Simulation summary

With r2SCAN+rVV10, we obtain for a Ga dangling bond (backed by three N) near the interface of SiO2 on the polar faces of GaN (0.7 Å into the GaN from interface 1, the Ga face, (0001), of GaN against SiO2, total charge 0, reaction: among the atoms of Ga-H + HF, a step that breaks Ga-H and F-H and forms Ga-F, Ga-H and H-H) (remark: one path at one site in one model; an end point may not be fully relaxed; the path dips below its start; the path dips below its end; not checked against measurements) a reaction energy (final less initial state) of 0.08 eV.
With r2SCAN+rVV10, we obtain for the reaction H2S(g) → SH* + H* (dissociative adsorption; SH goes to the Ga atom and H to the Sb atom) at two bonded surface atoms (bare Ga and bare Sb) on clean (110) surface of GaSb (A = 1.58 nm² per surface cell) (remark: not checked against measurements) an adsorption energy before reaction (negative if bound) of -0.78 eV and a reaction energy (from the separated reactants to the product) of -0.77 eV.
With r2SCAN, we obtain for (111) cleavage of SrO (Fm3̄m, cubic) (cleaved between atomic layers 1.49 Å apart, one surface Sr-terminated and the other O-terminated) (remark: not checked against measurements) a peak traction (in rigid separation) of 42.2 GPa and an opening at the peak traction of 0.98 Å.
Calculations on the aqueous cleavage of the In-O bond of In(OH)2(H2O)-OSn(OH)3 (a cluster model of an oxide of In, Ga, Zn or Sn, such as IGZO or ITO) by HF with H3O⁺ (3 extra explicit H2O, [preassociated etchant] = 1 M, via initial coordination of the entering group to the metal) with ωB97M-V/C-PCM//B3LYP-D4 (remark: this method missed its lab check; includes the metal's uptake of water; the metal may hold too few waters; forms with a further bridge, which can be much lower, were left out) yield a Gibbs energy of the first transition state relative to the separated reactants (In-F forms, 25 °C) of -145.7 kJ/mol and a Gibbs energy of the second transition state relative to the separated reactants (In-O breaks, 25 °C) of -157.7 kJ/mol.
Calculations on the Al_Hf–Ta_Hf center in ferroelectric orthorhombic HfO₂ (most stable geometry for each charge state) with HSE06 (remark: the supercell may bias an open shell's anisotropy; not checked against measurements) yield a transition level above the valence band top at a hydrostatic volume change of -1.5% (+1/0) of 0.869 eV, a transition level above the valence band top at a hydrostatic volume change of +1.5% (+1/0) of 0.896 eV, a transition level above the valence band top at -2% biaxial strain in the (001) plane (+1/0) of 0.886 eV, a transition level above the valence band top at +2% biaxial strain in the (001) plane (+1/0) of 0.851 eV, a transition level above the valence band top at -1% strain under uniaxial stress along [100] (+1/0) of 0.892 eV and a transition level above the valence band top at +1% strain under uniaxial stress along [100] (+1/0) of 0.873 eV.
With r2SCAN, we obtain for the point defect Heᵢ in sinoite (Si₂N₂O) (lowest-energy structure on the migration pathway) (remark: not checked against measurements) a relaxation volume (charge 0) of 3.8 Å³.
Calculations on the product complex of the gas-phase ligand exchange Co(tmeda)Cl2 + Al(C2H5)3 → Co(tmeda)(C2H5)Cl + Al(C2H5)2Cl (quartet; tmeda: tetramethylethylenediamine) with ωB97X-D3(BJ) yield an entropy at 298 K and 1 bar relative to the separated reactants of -198.2 J/(mol K), a Cl-Al distance (additional bond between the two reactants) of 2.31 Å, a Cl-Al Mayer bond order (additional bond between the two reactants) of 0.58, a total Hirshfeld charge on the first reactant's atoms of 0.31 e and a net spin population on the first reactant's atoms of 2.83.
With ωB97X-V, we obtain for the transition state of the gas-phase ligand exchange WOF4 + SiH3N(CH3)2 → WO(N(CH3)2)F3 + SiH3F (on the singlet surface) a magnitude of the imaginary frequency of 213 cm-1 and a total Hirshfeld charge on the first reactant's atoms of -0.07 e.
With RPBE, we obtain for RuSi (Pm-3m) (under a constant hydrostatic pressure of 4 GPa, in tension along [100], other stresses relaxed, stress and strain counted from the hydrostatic state) (remark: past the first instability in r2SCAN) a true tensile stress (at 8.8% tensile strain) of 26.3 GPa, a true tensile stress (at 10% tensile strain) of 26.6 GPa and a true tensile stress (at 12.5% tensile strain) of 25.8 GPa.
Calculations on an O atom (in C3NiO3; bonded to C; O-C 1.16 Å; one of 2 alike) of the adsorbed product of the step Ni(CO)4 → Ni(CO)3* + CO* on clean Pt(111) surface (coverage 0.94 × 10¹⁴ cm⁻²) with RPBE ΔSCF on r2SCAN+rVV10 geometries (remark: not checked against measurements; the program warned about the relaxation's electronic state; the product may have lower forms) yield a core-level O 1s binding-energy shift (relative to O bonded to C in gaseous Ni(CO)4, after adding the adsorbate-free surface's work function) of -3.15 eV.
Calculations on the 8-formula-unit perovskite BaZrO₃ cell containing 1 Mg and 1 W in place of Zr atoms (lowest-energy arrangement identified, zero stress, space group C2/m) with DD-PBE0 on r2SCAN+rVV10 geometries (remark: not checked against measurements; its symmetry isn't settled) yield a computed band gap of 3.66 eV.
With rev-vdW-DF2//r2SCAN+rVV10, we obtain for the ligand transfer F* + AlCl(CH3)2 → Cl* + AlF(CH3)2, which hands Cl to the added Zr atom (originally bonded to 6 F; already with 2 Cl in place of as many F) on β-phase ZrF₄(100) with a single added ZrF₄ unit (surface area of 1.54 nm² per cell) (remark: not checked against measurements) an adsorption energy before reaction (negative if bound) of -1.42 eV, a reaction energy (from the separated reactants to the separated products) of 0.12 eV, a reaction energy (from the separated reactants to the adsorbed products, before desorption) of -0.80 eV, a desorption energy of the gaseous product of 0.92 eV and a reaction energy (from the separated reactants to the separated products, in the surface's lowest form found) of 0.01 eV.
Calculations on ruthenium at the coincidence-lattice interface of molybdenum (110) with the tantalum-terminated (0001) face of WC-type TaN (solute occupying the most compressed Mo site, one per 1.05 nm², surface cells matched 15:14, rotated by 0.4°, TaN strained 1.4% and -0.7%) with r2SCAN (remark: not checked against measurements; an idealized interface, with no sites tried inside the TaN) yield a segregation energy from a substitutional site in bulk Mo (negative if bound) of 0.00 eV.
Calculations on the point defect Hf_Pb in rock-salt PbSe with DD-RSH-CAM (remark: a further charge may be stable; this method missed its lab check) yield a highest stable charge of 2 e and a lowest stable charge of 0.00 e.
Calculations on an O atom (of a hydroxyl; neighbours Ga at 1.88 Å (which has 4 O), In at 2.18 Å (6 O); H at 0.997 Å; 1.0 Å from the defect) at interstitial H (charge +1; as a hydroxyl; nearest metals Ga at 2.3 Å, In at 2.5 Å, In at 2.8 Å, In at 3.1 Å and Zn at 3.2 Å) in amorphous InGaZnO₄ generated with a cooling rate of 3 K/ps with r2SCAN with a full core hole (remark: such values missed their lab check; a learned potential made the glass) yield a shift of the onset of the O K-edge absorption (relative to the same atom without the defect) of 1.60 eV and a shift of the centroid of the O K-edge absorption (relative to the same atom without the defect) of 1.21 eV.
Calculations on the reaction HfCp2Cl2* → HfCp2Cl* + Cl* on Hf/N-terminated HfN(100) with RPBE//rev-vdW-DF2 (remark: this method puts whole depositions too far uphill) yield a reaction energy (each species adsorbed separately) of -0.01 eV.